Computed values

formula & space group & case & method & substitution energy E$_{sub}$ [eV] \\
\hline
tetragonal HfRuPtSi$_2$ & I$\bar{4}$m2 & Cu$_{\mathrm{Pt}}$ defect, on 1 of 5 sublattice sites & r2SCAN & 1.5 \\